First-principles data

Al2CoFe4 (space group R-3m) by GGA-PBEsol → net magnetic moment μ 1.06 Bohr magnetons per atom